Computed values

formula & system & theory & remark & result \\
\hline
gold at the coincidence-lattice interface of ruthenium (0001) with the titanium-terminated (111) face of TiN & one solute atom per 1.01 nm², matched at 16:13 surface cells, rotated by 13.9°, TiN strained by 0.3% and 0.3% & DFT (r2SCAN) & not checked against measurements; an idealized interface, with no sites tried inside the TiN; the conductor would break within itself first & E_seg,FS (solute, bulk Ru substitutional site to Ru fracture surface, negative if bound) -1.62 eV \\
hcp-Ru STGB (11-22)[1-100] with S solute & one solute atom per 0.95 nm² & DFT (r2SCAN) & not checked against measurements; the host has moments that may be an artifact & ΔE_seg,FS from substitutional bulk Ru, minimum-energy site on either fracture surface, negative if bound -4.95 eV \\